Calculated properties

## GaAlB2As4 (space group Pmm2)
LDA results
remark: doubtful
mean density of states in a window of roughly ±0.2 eV centred on E_F: 0.368 states/eV per atom

## AgS3 (space group Im-3m)
PBE results
volume per atom: 17.6 A^3/atom

## LiGeTaO5 (space group C2/c)
HSE06@PBE results
calculated lowest direct bandgap: 5.782 eV

## brookite TiO2
SevenNet-l3i5 (machine-learned potential) results
E_form: -3.03 eV/atom
expt.: formation enthalpy = -941.8 kJ/mol (brookite, 298 K)

## Gd12Ni6Pb (space group Im-3)
PBE+U results
unit-cell parameter a: 9.883 Å

## Hf2Ta3C5 (space group R-3m)
SevenNet-l3i5 (machine-learned potential) results
elastic constant C44: 187.7 GPa

## c-BN, at 3 GPa
PBEsol results
conduction-band effective mass: 0.38 m_e

## Ge3C (space group R3m)
PBE results
unit-cell parameter a: 3.663 Å
unit-cell parameter c: 18.40 Å
volumetric mass density: 5.357 g/cc
average nearest-neighbor distance: 2.144 Å
min. C–1NN distance: 2.008 Å
distance from C to its farthest first-shell neighbor: 2.195 Å

## ZrTa4C5 (space group C2/m), +1.6% biaxial strain in the (001) plane
PET-MAD-S 1.6 (machine-learned potential) results
volume per atom: 11.7 A^3/atom

## Sc2Ge2Se5 (space group P-3m1)
PBE0 results
calculated lowest direct bandgap: 1.860 eV

## CaBe2CS (space group P3m1), +3.6% biaxial strain in the (0001) plane, other dimensions held
PBE results
average nearest-neighbor distance: 2.067 Å
min. Ca–1NN distance: 2.527 Å
distance from Ca to its farthest first-shell neighbor: 3.004 Å

## AlZn (space group Pmma)
CHGNet 0.3.0 (machine-learned potential) results
volume per atom: 15.8 A^3/atom